DFT results

r2SCAN run on ScTiCoNi in F4̄3m, cubic finished: reflectance (450 nm) = 44 %, reflectance (550 nm) = 47 %, reflectance (633 nm) = 50 %, reflectance (650 nm) = 51 %